DFT results

Task: estimate the r²SCAN+rVV10//rev-vdW-DF2 result for the H-transfer step from adsorbed PH3 to the Cu(111) surface, PH3* → PH2* + H* (remark: not checked against measurements).
Answer: reaction energy at infinite separation of the adsorbed species -0.36 eV

Q: What does r²SCAN+rVV10 give for the reaction 1/2 H2(g) → H(surface) on initially bare NbN(100), after adsorbing 20.6 H per nm² (0.78 nm² cell) (remark: not checked against measurements; a rebuilt layer, which a real surface needn't reach)?
A: The mean energy change of the reaction on going from zero to this coverage is -0.16 eV and the mean energy of reaction for raising the coverage from 15.5 per nm² to this value is -0.21 eV.

Q: What does B3LYP-D4/C-PCM give for the fourth transition state in the aqueous cleavage of the Si-H bond of SiF3-H by NH2O⁻ (3 further explicit waters, etchant at 1 mol/L, associative path; at this point: Si-H breaks and H transfer)?
A: The d(Si–H) for the bond to the leaving group is 1.761 Å and the unsigned wavenumber of the imaginary mode is 795 cm^-1.

Q: What does LAK on r²SCAN geometries give for an H atom (neighbours Zn at 1.67 Å (which has 3 O), In at 1.83 Å (4 O); nearest O at 2.32 and 2.72 Å) at an O vacancy with one H 3.4 Å away (charge 0; as H on metal; the missing O was bonded to 3 In and 1 Zn; the metals nearest to the vacant site are Ga at 1.7 Å, In at 1.8 Å, In at 2.3 Å, Zn at 2.9 Å and In at 3.6 Å) in amorphous In-Ga-Zn oxide (In:Ga:Zn = 2:1:1) (remark: not checked against measurements; a learned potential made the glass; this form is never the stable one in HSE06)?
A: The one-third of the trace of the ¹H hyperfine tensor is 8.5 MHz, the principal ¹H hyperfine coupling constant of least magnitude is 7.0 MHz, the ¹H hyperfine coupling tensor principal component (intermediate in magnitude) is 7.7 MHz and the ¹H hyperfine coupling tensor principal component (largest in magnitude) is 10.9 MHz.

Q: What does PW6B95-D3(BJ)//ωB97X-D3(BJ) give for the protolytic elimination of HCl from Mo(OH)2Cl2 + H2O to form Mo(OH)3Cl in the gas phase (remark: the same calculation in ωB97M-V missed its lab check on transition metals' reaction enthalpies)?
A: The 298 K reaction enthalpy is 30.2 kJ mol⁻¹.

Task: estimate the r²SCAN+rVV10 on rev-vdW-DF2 geometries result for an ordered monolayer of the amine C12H27N (R-NH2 → RNH2*, R = dodecyl) on bare Ir(111) (remark: this kind of calculation missed its lab check).
Answer: most favourable monolayer density in terms of energy per molecule (of 3.93, 4.49 and 5.24) 3.93 molecules/nm²

Task: estimate the DD-PBE0 on HSE06 geometries result for zirconium incorporated on the aluminum sublattice in 2H-AlN (charge 0, spin 1/2, about Cs symmetry, nucleus: N with 3 Al at 1.85 to 1.87 Å and 1 Zr at 2.13 Å, 2.13 Å from the atom with the most spin) (remark: the sign means little, as η is near 1).
Answer: ¹⁴N nuclear quadrupole coupling constant 0.58 MHz

Task: estimate the r2SCAN result for the O-S pair (interstitial O and S on Mo's site) in Mo (space group Im-3m) (108-site supercell, 2.79 Å apart, sharing no host neighbours, O beside 5 Mo).
Answer: off-centre shift of sulfur relative to its lattice site 0.40 Å